Relaxed structures from a DFT study of these cases, among others:
- the reaction 1/2 N2(g) → N(surface) on initially bare Al(100), after adsorbing 0.8 N per nm²
- the reaction N(g) → N(surface) on initially bare Al(100), after adsorbing 0.8 N per nm²
- the reaction NH3(g) → N(surface) + 3/2 H2(g) on initially bare Al(100), after adsorbing 0.8 N per nm²
- the removal of one surface atom as Al(g) on initially bare Al(100), after adsorbing 0.8 N per nm²
- the removal of one surface atom as Al(g) on bare Al(100)
- the reaction 1/2 N2(g) → N(surface) on initially bare Al(100), after adsorbing 3.1 N per nm²
- the reaction N(g) → N(surface) on initially bare Al(100), after adsorbing 3.1 N per nm²
- the reaction NH3(g) → N(surface) + 3/2 H2(g) on initially bare Al(100), after adsorbing 3.1 N per nm²

They can include metastable forms and reference structures, such as a clean host or a free molecule. Learned potentials proposed many of the starting structures, and made any amorphous part.

The surface at one coverage (Al80N), relaxed in r2SCAN+rVV10 with the first 32 atoms held:
81
Lattice="11.281 0 0 0 11.281 0 0 0 27" pbc="T T F"
Al 1.41 1.41 2
Al 4.23 1.41 2
Al 7.051 1.41 2
Al 9.871 1.41 2
Al 1.41 4.23 2
Al 4.23 4.23 2
Al 7.051 4.23 2
Al 9.871 4.23 2
Al 1.41 7.051 2
Al 4.23 7.051 2
Al 7.051 7.051 2
Al 9.871 7.051 2
Al 1.41 9.871 2
Al 4.23 9.871 2
Al 7.051 9.871 2
Al 9.871 9.871 2
Al 0 0 3.994
Al 2.82 0 3.994
Al 5.641 0 3.994
Al 8.461 0 3.994
Al 0 2.82 3.994
Al 2.82 2.82 3.994
Al 5.641 2.82 3.994
Al 8.461 2.82 3.994
Al 0 5.641 3.994
Al 2.82 5.641 3.994
Al 5.641 5.641 3.994
Al 8.461 5.641 3.994
Al 0 8.461 3.994
Al 2.82 8.461 3.994
Al 5.641 8.461 3.994
Al 8.461 8.461 3.994
Al 1.416 1.41 5.991
Al 4.224 1.41 5.991
Al 7.056 1.41 5.994
Al 9.866 1.41 5.994
Al 1.416 4.223 5.996
Al 4.225 4.223 5.996
Al 7.054 4.224 6.004
Al 9.867 4.224 6.004
Al 1.413 7.051 5.985
Al 4.228 7.051 5.985
Al 7.058 7.051 6.009
Al 9.863 7.051 6.009
Al 1.416 9.879 5.996
Al 4.225 9.879 5.996
Al 7.054 9.877 6.004
Al 9.867 9.877 6.004
Al 0.012 0.021 8.009
Al 2.82 0.018 7.999
Al 5.628 0.021 8.009
Al 8.461 0.002 8.03
Al 0.012 2.8 8.009
Al 2.82 2.802 7.999
Al 5.628 2.8 8.009
Al 8.461 2.818 8.03
Al 0.039 5.611 8
Al 2.82 5.638 7.996
Al 5.601 5.611 8
Al 0.039 8.491 7.999
Al 2.82 8.463 7.996
Al 5.601 8.491 7.999
Al 8.461 5.585 8.061
Al 8.461 8.517 8.061
N 8.461 7.051 9.248
Al 1.445 4.215 10.048
Al 4.195 4.215 10.048
Al 1.445 9.886 10.048
Al 4.195 9.886 10.048
Al 1.427 1.41 10.058
Al 4.213 1.41 10.058
Al 7.035 1.41 10.066
Al 9.887 1.41 10.066
Al 6.997 4.164 10.084
Al 9.924 4.164 10.084
Al 1.467 7.05 10.065
Al 4.173 7.05 10.065
Al 6.819 7.051 10.108
Al 10.102 7.052 10.108
Al 6.996 9.938 10.084
Al 9.924 9.938 10.084

The surface at one coverage (Al80N4), relaxed in r2SCAN+rVV10 with the first 32 atoms held:
84
Lattice="11.281 0 0 0 11.281 0 0 0 27" pbc="T T F"
Al 1.41 1.41 2
Al 4.23 1.41 2
Al 7.051 1.41 2
Al 9.871 1.41 2
Al 1.41 4.23 2
Al 4.23 4.23 2
Al 7.051 4.23 2
Al 9.871 4.23 2
Al 1.41 7.051 2
Al 4.23 7.051 2
Al 7.051 7.051 2
Al 9.871 7.051 2
Al 1.41 9.871 2
Al 4.23 9.871 2
Al 7.051 9.871 2
Al 9.871 9.871 2
Al 0 0 3.994
Al 2.82 0 3.994
Al 5.641 0 3.994
Al 8.461 0 3.994
Al 0 2.82 3.994
Al 2.82 2.82 3.994
Al 5.641 2.82 3.994
Al 8.461 2.82 3.994
Al 0 5.641 3.994
Al 2.82 5.641 3.994
Al 5.641 5.641 3.994
Al 8.461 5.641 3.994
Al 0 8.461 3.994
Al 2.82 8.461 3.994
Al 5.641 8.461 3.994
Al 8.461 8.461 3.994
Al 9.861 7.052 5.947
Al 9.861 9.87 5.947
Al 1.434 1.426 6.039
Al 4.234 1.411 6.015
Al 7.068 1.431 6.026
Al 9.86 1.413 5.975
Al 1.434 4.213 6.038
Al 4.233 4.228 6.016
Al 7.067 4.21 6.026
Al 9.86 4.228 5.974
Al 4.233 7.049 6.011
Al 7.048 7.047 5.984
Al 1.444 7.053 5.977
Al 1.444 9.867 5.978
Al 4.234 9.872 6.011
Al 7.049 9.875 5.985
Al 11.216 2.82 7.948
Al 11.258 5.72 7.909
Al 0.041 8.461 7.907
Al 11.258 11.202 7.91
Al 5.529 2.82 7.981
Al 2.865 5.642 8.049
Al 5.677 5.665 8.004
Al 8.469 5.653 7.963
Al 2.837 8.461 8.015
Al 5.683 8.461 8.01
Al 8.504 8.461 7.98
Al 2.867 11.28 8.048
Al 5.678 11.256 8.004
Al 8.469 11.27 7.963
Al 8.469 2.821 8.225
Al 2.73 2.82 8.281
N 1.178 2.82 9.41
Al 1.385 7.082 10.017
Al 1.386 9.844 10.017
Al 6.976 1.247 10.107
Al 4.275 1.369 10.117
Al 4.274 4.274 10.118
Al 6.973 4.394 10.108
Al 4.298 7.092 10.057
Al 7.256 7.079 10.09
Al 4.299 9.831 10.057
Al 7.256 9.842 10.091
N 8.025 2.821 10.205
Al 0.895 1.192 10.302
Al 0.897 4.45 10.3
Al 10.042 8.463 10.307
Al 9.768 5.855 10.407
Al 9.765 11.07 10.408
Al 9.721 2.822 10.974
N 10.549 1.247 11.155
N 10.551 4.397 11.152

The surface at one coverage (Al80N8), relaxed in r2SCAN+rVV10 with the first 32 atoms held:
88
Lattice="11.281 0 0 0 11.281 0 0 0 27" pbc="T T F"
Al 1.41 1.41 2
Al 4.23 1.41 2
Al 7.051 1.41 2
Al 9.871 1.41 2
Al 1.41 4.23 2
Al 4.23 4.23 2
Al 7.051 4.23 2
Al 9.871 4.23 2
Al 1.41 7.051 2
Al 4.23 7.051 2
Al 7.051 7.051 2
Al 9.871 7.051 2
Al 1.41 9.871 2
Al 4.23 9.871 2
Al 7.051 9.871 2
Al 9.871 9.871 2
Al 0 0 3.994
Al 2.82 0 3.994
Al 5.641 0 3.994
Al 8.461 0 3.994
Al 0 2.82 3.994
Al 2.82 2.82 3.994
Al 5.641 2.82 3.994
Al 8.461 2.82 3.994
Al 0 5.641 3.994
Al 2.82 5.641 3.994
Al 5.641 5.641 3.994
Al 8.461 5.641 3.994
Al 0 8.461 3.994
Al 2.82 8.461 3.994
Al 5.641 8.461 3.994
Al 8.461 8.461 3.994
Al 1.398 4.253 5.947
Al 4.242 4.253 5.947
Al 7.051 1.446 5.993
Al 9.871 1.445 5.993
Al 1.408 1.454 6.001
Al 4.233 1.454 6.001
Al 7.044 4.25 5.973
Al 9.877 4.249 5.973
Al 7.049 7.011 5.991
Al 9.873 7.011 5.991
Al 1.39 7.072 5.977
Al 4.251 7.072 5.977
Al 1.38 9.835 5.983
Al 4.261 9.835 5.983
Al 7.081 9.812 6.03
Al 9.841 9.812 6.03
Al 2.82 11.254 7.806
Al 2.821 2.97 7.917
Al 8.461 3.046 7.937
Al -0.001 11.244 7.859
Al 5.641 11.244 7.859
Al 8.461 0.149 7.952
Al 2.82 8.419 8.027
Al 8.461 8.091 8.088
Al 5.707 8.325 8.13
Al 11.214 8.324 8.13
Al 5.674 2.931 8.156
Al 11.248 2.931 8.156
Al 1.426 5.689 8.276
Al 4.215 5.689 8.276
Al 7.007 5.542 8.486
Al 9.915 5.542 8.486
Al 1.524 1.402 9.871
Al 4.117 1.402 9.871
N 0.082 2.592 10.172
N 5.559 2.592 10.172
Al 0.11 10.252 10.348
Al 2.82 10.294 10.341
Al 5.531 10.252 10.347
Al 1.4 7.868 10.411
Al 4.241 7.868 10.412
Al 0.34 4.458 10.47
Al 5.301 4.458 10.47
N 6.935 5.419 10.529
N 9.987 5.419 10.529
Al 6.933 7.332 10.617
Al 9.989 7.332 10.617
Al 8.461 4.363 10.663
Al 2.821 5.451 10.663
Al 7.013 1.591 10.797
Al 9.908 1.591 10.797
N 8.461 8.26 11.107
N 8.461 2.617 11.159
Al 8.461 10.103 11.206
N 6.93 11.088 11.173
N 9.992 11.088 11.173

The surface at one coverage (Al80N12), relaxed in r2SCAN+rVV10 with the first 32 atoms held:
92
Lattice="11.281 0 0 0 11.281 0 0 0 27" pbc="T T F"
Al 1.41 1.41 2
Al 4.23 1.41 2
Al 7.051 1.41 2
Al 9.871 1.41 2
Al 1.41 4.23 2
Al 4.23 4.23 2
Al 7.051 4.23 2
Al 9.871 4.23 2
Al 1.41 7.051 2
Al 4.23 7.051 2
Al 7.051 7.051 2
Al 9.871 7.051 2
Al 1.41 9.871 2
Al 4.23 9.871 2
Al 7.051 9.871 2
Al 9.871 9.871 2
Al 0 0 3.994
Al 2.82 0 3.994
Al 5.641 0 3.994
Al 8.461 0 3.994
Al 0 2.82 3.994
Al 2.82 2.82 3.994
Al 5.641 2.82 3.994
Al 8.461 2.82 3.994
Al 0 5.641 3.994
Al 2.82 5.641 3.994
Al 5.641 5.641 3.994
Al 8.461 5.641 3.994
Al 0 8.461 3.994
Al 2.82 8.461 3.994
Al 5.641 8.461 3.994
Al 8.461 8.461 3.994
Al 1.394 1.441 5.988
Al 4.22 1.391 5.973
Al 7.115 1.364 6.009
Al 4.166 4.184 6.009
Al 7.061 4.211 5.973
Al 9.887 4.261 5.988
Al 4.22 7.032 5.973
Al 7.115 7.005 6.009
Al 1.394 7.082 5.988
Al 4.166 9.825 6.009
Al 7.061 9.852 5.973
Al 9.887 9.902 5.988
Al 9.869 1.432 6.077
Al 1.411 4.252 6.077
Al 9.869 7.072 6.077
Al 1.411 9.893 6.077
Al 5.73 2.627 7.878
Al 5.551 5.447 7.878
Al 5.73 8.268 7.878
Al 5.551 11.088 7.878
Al 2.749 0.403 8.055
Al 0.083 2.797 8.068
Al 8.532 3.224 8.055
Al 11.198 5.618 8.068
Al 2.749 6.044 8.055
Al 0.083 8.438 8.068
Al 8.532 8.864 8.055
Al 11.198 11.258 8.068
Al 8.379 0.404 8.469
Al 2.902 3.224 8.469
Al 8.379 6.044 8.469
Al 2.902 8.864 8.469
Al 6.084 1.02 10.18
Al 5.196 3.841 10.18
Al 6.084 6.661 10.18
Al 5.196 9.481 10.18
N 7.895 0.528 10.392
N 3.386 3.348 10.391
N 7.895 6.168 10.392
N 3.386 8.989 10.391
Al 3.532 1.437 10.585
Al 7.749 4.257 10.585
Al 3.532 7.078 10.585
Al 7.749 9.898 10.585
Al 9.151 1.544 11.288
Al 2.13 4.365 11.287
Al 9.151 7.185 11.288
Al 2.13 10.005 11.287
N 2.268 0.521 11.512
N 9.013 3.341 11.512
N 2.268 6.161 11.512
N 9.012 8.982 11.512
Al 0.769 1.509 11.788
Al 10.511 4.329 11.788
Al 0.769 7.149 11.788
Al 10.511 9.97 11.788
N 10.525 0.522 11.859
N 0.755 3.343 11.859
N 10.525 6.163 11.859
N 0.755 8.983 11.858

The surface at one coverage (Al80N16), relaxed in r2SCAN+rVV10 with the first 32 atoms held:
96
Lattice="11.281 0 0 0 11.281 0 0 0 27" pbc="T T F"
Al 1.41 1.41 2
Al 4.23 1.41 2
Al 7.051 1.41 2
Al 9.871 1.41 2
Al 1.41 4.23 2
Al 4.23 4.23 2
Al 7.051 4.23 2
Al 9.871 4.23 2
Al 1.41 7.051 2
Al 4.23 7.051 2
Al 7.051 7.051 2
Al 9.871 7.051 2
Al 1.41 9.871 2
Al 4.23 9.871 2
Al 7.051 9.871 2
Al 9.871 9.871 2
Al 0 0 3.994
Al 2.82 0 3.994
Al 5.641 0 3.994
Al 8.461 0 3.994
Al 0 2.82 3.994
Al 2.82 2.82 3.994
Al 5.641 2.82 3.994
Al 8.461 2.82 3.994
Al 0 5.641 3.994
Al 2.82 5.641 3.994
Al 5.641 5.641 3.994
Al 8.461 5.641 3.994
Al 0 8.461 3.994
Al 2.82 8.461 3.994
Al 5.641 8.461 3.994
Al 8.461 8.461 3.994
Al 4.187 1.404 5.877
Al 6.983 1.424 5.921
Al 9.795 1.462 5.995
Al 1.407 4.17 5.998
Al 4.245 4.211 5.999
Al 9.856 4.239 5.97
Al 1.436 7.003 6.045
Al 4.211 7.043 5.959
Al 7.061 7.042 5.954
Al 9.991 6.977 6.013
Al 4.208 9.863 6.014
Al 7.054 9.908 5.989
Al 9.971 9.898 5.966
Al 1.412 1.409 6.108
Al 7.051 4.251 6.077
Al 1.447 9.887 6.101
Al 8.6 8.439 7.652
Al 5.707 5.793 7.932
Al 5.398 0.134 7.959
Al 11.08 0.246 7.956
Al 0.08 5.388 8.031
Al 2.848 8.256 8.029
Al 5.584 8.532 7.998
Al 2.847 5.31 8.065
Al 8.187 0.853 8.199
Al 3.922 2.498 8.256
Al 0.04 8.56 8.283
Al 9.669 3.198 8.428
Al 8.663 5.883 8.443
Al 2.534 11.073 8.522
Al 1.167 2.744 8.721
Al 6.503 3.468 8.895
N 8.075 2.47 9.105
Al 7.38 9.973 9.256
Al 9.239 8.116 10.296
N 11.093 8.63 10.306
Al 0.31 10.482 10.447
N 8.728 6.29 10.467
N 2.18 10.902 10.541
Al 6.918 5.789 10.721
Al 2.713 1.402 10.824
N 1.313 2.642 10.78
N 6.523 3.963 10.855
Al 10.085 5.061 10.903
Al 1.084 7.375 10.865
Al 7.929 2.674 11.022
Al 1.818 4.447 11.014
N 8.017 9.379 11.045
Al 3.386 9.592 11.093
Al 10.857 2.071 11.18
N 0.493 5.687 11.153
N 10.426 0.3 11.342
Al 4.77 3.543 11.269
N 2.764 7.902 11.316
N 9.621 3.369 11.364
N 3.536 4.856 11.42
Al 4.036 6.596 11.394
Al 6.27 8.764 11.442
Al 8.668 11.116 11.446
N 5.807 7.025 11.455
Al 5.612 0.554 11.623
N 4.309 1.816 11.553
N 5.057 10.091 11.614
N 7.361 1.042 11.707

The surface at one coverage (Al80N24), relaxed in r2SCAN+rVV10 with the first 32 atoms held:
104
Lattice="11.281 0 0 0 11.281 0 0 0 27" pbc="T T F"
Al 1.41 1.41 2
Al 4.23 1.41 2
Al 7.051 1.41 2
Al 9.871 1.41 2
Al 1.41 4.23 2
Al 4.23 4.23 2
Al 7.051 4.23 2
Al 9.871 4.23 2
Al 1.41 7.051 2
Al 4.23 7.051 2
Al 7.051 7.051 2
Al 9.871 7.051 2
Al 1.41 9.871 2
Al 4.23 9.871 2
Al 7.051 9.871 2
Al 9.871 9.871 2
Al 0 0 3.994
Al 2.82 0 3.994
Al 5.641 0 3.994
Al 8.461 0 3.994
Al 0 2.82 3.994
Al 2.82 2.82 3.994
Al 5.641 2.82 3.994
Al 8.461 2.82 3.994
Al 0 5.641 3.994
Al 2.82 5.641 3.994
Al 5.641 5.641 3.994
Al 8.461 5.641 3.994
Al 0 8.461 3.994
Al 2.82 8.461 3.994
Al 5.641 8.461 3.994
Al 8.461 8.461 3.994
Al 1.233 7.024 5.901
Al 6.874 7.024 5.901
Al 4.226 4.282 5.952
Al 9.867 4.282 5.952
Al 1.478 4.322 6.073
Al 7.119 4.323 6.074
Al 1.454 11.198 6.311
Al 4.285 11.223 6.318
Al 7.095 11.198 6.311
Al 9.925 11.223 6.318
Al 2.966 8.926 6.568
Al 8.607 8.926 6.568
Al 5.633 2.193 6.75
Al 11.273 2.193 6.75
Al 2.787 2.101 7.16
Al 8.427 2.101 7.16
Al 0.152 9.025 7.201
Al 5.792 9.024 7.201
Al 3.417 6.4 7.441
Al 9.058 6.399 7.441
Al 0.606 5.875 8.23
Al 6.246 5.876 8.23
Al 4.044 4.002 8.656
Al 9.685 4.002 8.655
N 5.608 9.155 9.043
N 11.248 9.155 9.043
N 2.842 2.38 9.139
N 8.483 2.38 9.139
Al 3.722 9.113 9.08
Al 9.362 9.113 9.08
Al 0.851 2.376 9.272
Al 6.491 2.376 9.272
Al 0.932 10.474 9.934
Al 6.572 10.474 9.934
N 0.017 0.823 10.027
N 5.657 0.823 10.027
Al 3.767 0.874 9.976
Al 9.408 0.874 9.976
N 2.816 10.543 9.952
N 8.457 10.542 9.952
Al 2.841 6.34 10.12
Al 8.481 6.34 10.12
N 0.905 6.328 10.209
N 6.545 6.328 10.209
Al 0.005 7.968 10.537
Al 5.645 7.968 10.537
N 3.758 4.744 10.596
N 9.399 4.744 10.595
Al 5.628 4.762 10.631
Al 11.269 4.762 10.632
N 3.708 7.91 10.661
N 9.348 7.91 10.661
Al 2.795 3.221 11.013
Al 8.436 3.221 11.013
N 0.931 3.265 11.132
N 6.572 3.265 11.132
N 0.919 9.232 11.603
N 6.56 9.232 11.603
Al 2.833 9.316 11.568
Al 8.474 9.316 11.568
Al 0.024 1.729 11.768
Al 5.665 1.729 11.768
N 3.725 1.813 11.786
N 9.365 1.813 11.786
Al 2.779 0.541 12.741
Al 8.419 0.541 12.741
Al 5.605 10.367 12.691
Al 11.245 10.367 12.691
N 3.79 10.3 12.81
N 9.43 10.3 12.81
N 0.965 0.612 12.896
N 6.605 0.612 12.896
